Simulation summary

According to r²SCAN, Sr2ZnGaS in R3m has a net magnetic moment of 0.00 μB/atom.